Formula & Space group & System & Theory & Remark & Result \\
\hline
4H-silicon carbide & - & defect pair of a P-for-Si substitution and a Sc-for-Si substitution (P$_\text{Si}$–Sc$_\text{Si}$), 4H polytype, charge 0, C1 symmetry, local vibrational mode: the only one, mostly of atoms other than the defect's P, in a phonon gap & r2SCAN & - & kinetic energy fraction of the mode localized on a C neighbor at 1.74 Å from the defect P 0.56; squared amplitude of the normalized mass-weighted eigenvector on a C atom close to the defect 0.09; squared amplitude of the normalized mass-weighted eigenvector on a Sc atom close to the defect 0.06; kinetic energy fraction of the mode localized on a C neighbor at 1.84 Å from the defect P 0.04; kinetic energy fraction of the mode localized on a C neighbor at 1.81 Å from the defect P 0.04 \\
gas-phase dissociative electron attachment e⁻ + MoO2(OiPr) → MoO(OiPr)⁻ + O & - & - & CCSD(T)//ωB97X-D3(BJ) & not checked against measurements; some of this molecule's thresholds have a large triples correction & thermodynamic threshold energy at 0 K 5.41 eV \\
sapphire (alumina) & - & defect pair of a Hf-for-Al substitution and a N-for-O substitution (Hf$_\text{Al}$–N$_\text{O}$), charge +1, spin 1/2, about C1 symmetry, nucleus: O with 4 Al at 1.85 to 2.02 Å, 2.62 Å from the atom with the most spin & HSE06 & - & PAW-sphere p spin population of the atom 0.038 electrons \\
the reaction HCOOH* → COOH* + H* on Ir(111) precovered with 2.9 CH2CHCH2 per nm² & - & 1.03 nm² cell & RPBE//rev-vdW-DF2 & the reactant is unbound in this method, so this means little & forward activation barrier from the adsorbed reactant 1.06 eV \\
m-ZrO$_{2}$($\bar{1}$11), clean surface & - & ligand transfer O* + BF3 → O-BF2* + F*, which hands F to a top Zr atom (originally bonded to 6 O), simulation cell with a 1.33 nm² cross-section parallel to the surface & r2SCAN+rVV10 & not checked against measurements; the ligand ends on another atom & reaction energy from the separated reactants to the product -2.20 eV; E$_{rxn}$ at the lowest-energy site found, separated reactants → product -2.40 eV \\
fluorinated ($\bar{1}$11) face of monoclinic-phase HfO$_{2}$ carrying 18.3 fluorine atoms per square nanometer & - & F atom (bonded to W; F-W 1.82 Å) of intact adsorbed WF6, θ = 0.76 nm⁻² & PBEsol ΔSCF on r2SCAN+rVV10 geometries & its lab check passed, but had no case like this; the surface is metastable, as it has a lower form; a bond of the surface opens; less sure, as electrons probably drifted into a level that the hole pulls down & binding energy E$_{b}$ of the fluorine 1s level with respect to the vacuum level of the surface without adsorbates (calibrated to one measured line) 693.71 eV \\
second transition state in the aqueous cleavage of the Hf-O bond of Hf(OH)3-OY(OH)2(H2O) (a cluster model of doped or mixed HfO2) by HF2⁻ & - & 3 further explicit waters, etchant at 1 mol/L, a path on which the metal first binds the new group; at this point: Hf-F forms & B3LYP-D4/C-PCM & - & internuclear distance of the scissile Hf–O bond to the leaving group 2.161 angstrom; imaginary frequency magnitude 132 cm-1; forming Hf–F bond distance 2.714 angstrom; attack angle relative to the bond to the leaving group 71 ° \\
amorphous InGaZnO4 of low density (5.53 g/cm³) & - & Ga atom (neighbours O at 1.83, 1.84 and 1.86 Å; H at 1.66 Å; nearest metal In at 3.02 Å; 1.66 Å from the defect) at an O vacancy holding one H (charge 0; as H on metal; the missing O was bonded to 2 In, 1 Ga and 1 Zn; nearest metals Ga at 1.8 Å, In at 2.0 Å, In at 2.5 Å, Zn at 2.6 Å and In at 3.2 Å) & HSE06 on r2SCAN geometries & not checked against measurements; a learned potential made the glass; this method's Ga and In couplings were 30 to 70% too small in two measured radicals; the isotropic part lacks core polarization; this form is never the stable one in HSE06 & ⁶⁹Ga isotropic hyperfine coupling constant 203 MHz; principal hyperfine parameter A$_{ii}$(⁶⁹Ga), smallest by absolute value 189 MHz; principal ⁶⁹Ga hyperfine coupling constant of intermediate magnitude 189 MHz; gallium-69 principal hyperfine parameter A of largest magnitude 231 MHz \\
c-boron nitride & - & defect pair of an O-for-N substitution and a Si-for-B substitution (O$_\text{N}$–Si$_\text{B}$), charge +1, spin 1/2, about Cs symmetry, nucleus: B with 3 N at 1.51 to 1.56 Å, with the most spin & DD-PBE0 on HSE06 geometries & this charge is never the stable one & isotropic ¹¹B hyperfine coupling constant 89.8 MHz; ¹¹B anisotropic hyperfine constant b (A∥ = a + 2b) 28.2 MHz; nuclear quadrupole coupling constant of ¹¹B 1.26 MHz; Voronoi spin population of the atom 0.362 electrons \\
rutile TiO2 & P42/mnm & Cr on Ti's site, charge 0, spin 1, about C2 symmetry, nucleus: Ti with 6 O at 1.90 to 2.01 Å, 2.93 Å from the atom with the most spin, mean of 2 alike & DD-PBE0 on HSE06 geometries & - & Voronoi spin population of the atom 0.009 electrons \\
trigonal Ni$_{2}$Al$_{3}$ & P$\bar{3}$m1, trigonal & La-for-Al substitution (La$_\text{Al}$), most stable of the symmetry-inequivalent sites, chemical-potential limits from the pure elements or the onset of spontaneous vacancies, other compounds neglected & optB86b-vdW on r2SCAN geometries & not checked against measurements & solution energy of La under Ni-rich conditions, relative to bulk La 1.41 eV; solution energy of La under Al-rich conditions, relative to bulk La 2.44 eV \\
bare β-Ga$_{2}$O$_{3}$(010) & - & ordered monolayer of the alcohol C8H18O (R-OH → RO* + H*, R = octyl, H* on a surface anion), surface density 2.91 molecules per nm², 2 in each cell & r2SCAN+rVV10 on rev-vdW-DF2 geometries & not checked against measurements; the uncoated surface has a lower, rebuilt form; includes a rearrangement of the surface & energy of reaction per attached molecule starting from the unfunctionalised substrate and the gas (negative if downhill) -2.68 eV \\